We ran r2SCAN on Ga4PtRhSc2 (Amm2) and found that its principal EFG component Vzz at the Pt site is 15.0 ×10²¹ V/m² and its platinum electric field gradient (EFG) asymmetry parameter is 0.05.
When MnCr2Ti (F-43m) is calculated with r2SCAN, the average spin moment ms per Mn site including the moments it induces is 1.26 μ_B.
When Pd3Au4Bi (I4/mmm) is calculated with r2SCAN, the principal EFG component Vzz at the Au site is -5.11 ×10²¹ V/m², the gold electric field gradient (EFG) asymmetry parameter is 0.67, the Au quadrupolar coupling magnitude is 67.6 MHz and the maximum gold nuclear quadrupole resonance (NQR) frequency is 36.2 MHz.
We ran r2SCAN on Rb3OsO6H2 (P21/m) and found that its principal EFG component Vzz at the Os site is -12.6 ×10²¹ V/m², its osmium electric field gradient (EFG) asymmetry parameter is 0.62, its Os quadrupolar coupling magnitude is 263 MHz and its maximum osmium nuclear quadrupole resonance (NQR) frequency is 140 MHz.
We ran r²SCAN+U on CoNa2F4 (Pbam) and found that its antiferromagnetic-to-paramagnetic transition temperature is 2.2 K and its fastest spin-wave speed is 0.16 km s⁻¹.
When hole transport in C11H9CuIN3O (P-1) is calculated with HSE06+SOC (remark: The holes are so heavy that they may hop rather than move in bands, which the calculation assumes), the largest ratio of power factor to scattering time at 300 K is 0.41 ×10¹⁰ W/(m K² s) and the largest ratio of power factor to scattering time at 600 K is 0.26 ×10¹⁰ W/(m K² s).
We ran HSE06+SOC on ordered GeSe0.75S0.25 (P-1) and found that its intrinsic conductivity normalised by the scattering time τ along the axis of highest σ at 600 K is 1.9e-05 ×10¹⁸ per Ω m s, its undoped σ/τ along the second-best conducting axis at 600 K is 8.8e-06 ×10¹⁸ per Ω m s and its undoped σ/τ along the least conducting axis at 600 K is 6.3e-06 ×10¹⁸ per Ω m s.
When Cs6Br3Cl2 (C2/m) is calculated with r²SCAN+rVV10 shifted to the HSE06 gap, the refractive index at 589 nm in a direction 30° from the a axis is 1.20, the real part of the refractive index for E ∥ b at 589 nm is 1.19 and the n at 589 nm along the indicatrix axis 49° from the crystallographic c axis is 1.33.